Calculated properties

## FeCo2Ni2 (R-3m)
PET-OMat-S (machine-learned potential) results
formation energy: 0.0 eV/atom

## Zr2PtGe(010) (P21/m), slab thickness = 5.9 Å
DFT (PBEsol) results
work function: 3.8 eV